DFT results

Q: What does r²SCAN with HSE06 band edges give for chlorine substituting for oxygen (ClO) in Bi4Ta2O11 (space group P-1) (Wyckoff 2i, x = 0.09, y = 0.61, z = 0.12, growth conditions giving the defect its lowest formation energy)?
A: The formation energy with Fermi level at valence band top (charge +1) is -0.10 eV, the formation energy with Fermi level at valence band top (charge 0) is 3.19 eV and the formation energy with Fermi level at valence band top (charge -1) is 6.01 eV.

Q: What does r2SCAN meta-GGA give for a (100) slab of Ca2SnGe2 (space group P4/mbm) (terminated by Ca over Ge)?
A: The work function is 3.04 eV.